First-principles data

crystal	system	theory	remark	result
oxygen interstitial (O_i) in amorphous In-Ga oxide with In:Ga = 1:5	charge -2, as an oxide ion, with O bonded to Ga at 1.91 Å, Ga at 1.94 Å, In at 2.10 Å	r2SCAN	a learned potential made the glass	highest harmonic LVM wavenumber of the defect in a rigid host 586 1/cm; Bader charge on that O atom -1.28 e
amorphous InGaZnO_x (In/Ga/Zn molar ratio 1/1/2)	Zn atom (bonded to 4 O; 2.82 Å from the defect) at interstitial H (charge -1; as a hydroxyl; nearest metals In at 2.5 Å, In at 2.6 Å, In at 2.8 Å, Zn at 2.8 Å and Ga at 3.0 Å)	HSE06 on r²SCAN geometries	such values missed their lab check; a learned potential made the glass; metals trap two of the electrons, and in HSE06 such forms are almost never as stable as charge +1; includes a lasting rearrangement of the glass; the sign means little, as η is near 1	C_Q (e²qQ/h) of ⁶⁷Zn 15.1 MHz